compound & symmetry & method & max. long-lived d moment (PM state) [μ_B] & highest instantaneous on-site magnetic moment of the d electrons [μ_B] & quasiparticle mass enhancement \\
\hline
NiAl$_{4}$Ge & P4/mmm & PBEsol+DMFT & 0.029 & 0.949 & 1.026 \\